According to DFT-PBE, the (010) facet of In1 N3 Sc1 Y1 in Imm2, orthorhombic (7.1 Å film) has a surface energy of 0.90 J/m2.

According to DFT-PBEsol, the (11-20) facet of θ-tantalum mononitride (7.3 Å film) has a surface energy of 3.45 J/m2.

According to MACE-MPA-0 (machine-learned potential), the (110) surface of Mg3Zn2O5 in I4/mmm (8.6 Å film) has a surface energy of 0.71 J/m2.

According to DFT-r2SCAN, the (11-20) facet of Al2 As3 In3 P2 in R3m, rhombohedral (6.2 Å film) has a surface energy of 0.76 J/m2.

According to DFT-PBE, the (001) facet of monoclinic aluminium niobate (18.5 Å film) (remark: doubtful: it includes the strain energy of another functional's geometry) has a surface energy of 0.57 J/m2.

At the SCAN level, the (100) surface of IrSbS in Pmn21 (9.6 Å film) (remark: doubtful: it includes the strain energy of another functional's geometry) shows a surface energy of 1.64 J/m2.

According to DFT-PBEsol, the (010) facet of mohite (dicopper tin trisulfide) (11.4 Å film) has a surface energy of 0.50 J/m2.

At the PW91 level, the (110) facet of O4 Ru1 Ti1 in I4_1md, tetragonal (4.6 Å film) (remark: doubtful: it includes the strain energy of another functional's geometry) shows a surface energy of 1.18 J/m2.

According to DFT-PBE, the (11-20) facet of C1 Ge1 Si2 in P3m1, trigonal (6.9 Å film) has a surface energy of 0.28 J/m2.

According to PET-OMat-S (machine-learned potential), the (10-10) facet of Fe2 Ni1 in P-3m1, trigonal (10.1 Å film) has a surface energy of 2.25 J/m2.

At the r2SCAN+rVV10 level, the (010) facet of B1 S3 Tl1 in P2_1/c, monoclinic (5.9 Å film) (remark: doubtful: it includes the strain energy of another functional's geometry) shows a surface energy of 0.20 J/m2.

According to PET-MAD-S 1.6 (machine-learned potential), the (110) surface of ScTaRu2 in Fm-3m (4.4 Å film) has a surface energy of 2.28 J/m2.

According to PET-OMat-S (machine-learned potential), the (001) surface of ZnBi in Pbca (4.1 Å film) has a surface energy of 0.16 J/m2.

At the PET-OMat-S (machine-learned potential) level, the (0001) facet of rhombohedral vanadium trioxide (4.8 Å film) shows a surface energy of 1.30 J/m2.

At the DFT-PBE level, the (11-20) facet of C2 Si1 Zr1 in P3m1, trigonal (8.2 Å film) (remark: doubtful: it includes the strain energy of another functional's geometry) shows a surface energy of 1.15 J/m2.

According to DFT-PBEsol, the (001) facet of Pt1 Zn1 in P2_13, cubic (4.9 Å film) has a surface energy of 1.50 J/m2.

According to DFT-PBE, the (001) facet of Co1 Pt1 Si2 in P2_1, monoclinic (14.1 Å film) (remark: doubtful: it includes the strain energy of another functional's geometry) has a surface energy of 0.97 J/m2.

According to DFT-PBEsol, the (11-20) surface of Al2PAs in R3m (11.8 Å film) has a surface energy of 0.88 J/m2.

At the PBE+D3 level, the (110) facet of Li1 N3 Si2 in Cmc2_1, orthorhombic (13.7 Å film) (remark: doubtful: it includes the strain energy of another functional's geometry) shows a surface energy of 2.02 J/m2.

At the PET-MAD-S 1.6 (machine-learned potential) level, the (001) surface of Pt2Mo-type VNi2 in Immm (7.5 Å film) shows a surface energy of 2.82 J/m2.

At the DFT (LDA) level, the (100) surface of Sr2MgWO6 in I4/m (11.1 Å film) (remark: doubtful: it includes the strain energy of another functional's geometry) shows a surface energy of 1.74 J/m2.

According to WC, the (110) surface of CuSn4 in Ccce (11.1 Å film) has a surface energy of 0.65 J/m2.

At the Stillinger-Weber (force field) level, the (11-20) facet of Cd3 Hg2 S3 Se2 in R3m, rhombohedral (8.6 Å film) shows a surface energy of 0.75 J/m2.

At the DFT-PBEsol level, the (110) facet of Ag1 Ba2 Sb1 in Fm-3m, cubic (11.6 Å film) shows a surface energy of 0.49 J/m2.

At the DFT-PBEsol level, the (110) facet of tetrataenite (NiFe) (5.2 Å film) shows a surface energy of 2.73 J/m2.

According to DFT-PBE, the (11-20) facet of C2 Nb1 Si1 in R3m, rhombohedral (6.4 Å film) (remark: doubtful: it includes the strain energy of another functional's geometry) has a surface energy of 1.73 J/m2.

According to PET-OMat-S (machine-learned potential), the (110) facet of Co1 Ni1 Si2 in Pmc2_1, orthorhombic (11.0 Å film) has a surface energy of 1.62 J/m2.

According to DFT-PBEsol, the (110) surface of HfSiO4 in I41/amd (9.3 Å film) has a surface energy of 1.36 J/m2.

According to SevenNet-l3i5 (machine-learned potential), the (001) facet of Nb1 Zr1 in P2_1/m, monoclinic (11.3 Å film) has a surface energy of 1.52 J/m2.

At the PET-MAD-S 1.6 (machine-learned potential) level, the (11-20) facet of Mg2 S5 Zn3 in R3m, rhombohedral (5.8 Å film) shows a surface energy of 0.60 J/m2.

According to PET-OMat-S (machine-learned potential), the (010) facet of Ge1 Pd1 Pt1 Si1 in P2_1/m, monoclinic (5.4 Å film) has a surface energy of 1.12 J/m2.

According to DFT-r2SCAN, the (001) facet of K1 S2 Sb1 in C2/c, monoclinic (5.9 Å film) (remark: doubtful: it includes the strain energy of another functional's geometry) has a surface energy of 0.15 J/m2.